DFT results

Calculations on the CsCl-type NiAl(110) / CsCl-type RhAl(110) junction (layers bottom-up, max. strain 2%, close-packed directions parallel) with r²SCAN (remark: an idealized interface) yield a net Bader charge per area of the lower NiAl of 1.8 e/nm² and a net Bader charge per area of the upper RhAl of -1.8 e/nm².
With r²SCAN, we obtain for the CsCl-type NiAl(110) / 4 atomic planes of Mo2N (fcc metal with ordered N in half of its octahedral holes)(001) / CsCl-type NiAl(110) junction (listed from the bottom up, matched at 3:2:3 surface cells, strained by up to 3.2%, each crystal's close-packed rows turned from the last one's by 11° then 11°) (remark: an idealized interface) a net Bader charge per area of the lower NiAl of 1.2 e/nm², a net Bader charge per area of the Mo2N of -2.5 e/nm² and a net Bader charge per area of the upper NiAl of 1.2 e/nm².